compound; space group; measured; functional; strongest infrared line [cm-1]; strongest infrared line's intensity [km/mol]; total infrared intensity [km/mol]; highest polar longitudinal frequency [cm-1]
copper(I) bromide-IV; -; CuBr (F-43m): zone-centre LO phonon 169 cm⁻¹; r2SCAN+rVV10 and r2SCAN; 74; 61.4; 80.3; 186
reznitskyite (CaFMgO₄V); -; -; DFT (r2SCAN); 803; 982; 4918; 941
FeIn(BO3)2; R-3; -; r2SCAN+U and HSE06; 1227; 5933; 9635; 1391
gamma-manganese tetraphosphide; -; -; DFT (r2SCAN); 358; 452; 2752; 537
Cl₂CsKO₈; No. 166; -; DFT (r2SCAN); 1093; 2462; 4145; 1178
Sc3RhS6; R-3; -; DFT (r2SCAN); 316; 1598; 6882; 375
FFeO₄Sr₃; No. 140; -; r2SCAN+U and HSE06; 609; 1123; 4928; 709
NZP-type As₃O₁₂RbZr₂; -; -; DFT (r2SCAN); 814; 7194; 18209; 1009
CsMnSb; No. 129; -; r2SCAN+rVV10 and PBEsol+U; 168; 244; 303; 192
Bi₂InO₆Sc; No. 146; -; DFT (r2SCAN); 222; 2456; 10530; 645
Sr7Ir4O19; P-1; -; r2SCAN and HSE06; 568; 3489; 30645; 796
HfPt₄Sb₄Ti₂; No. 121; -; DFT (r2SCAN); 200; 555; 1754; 264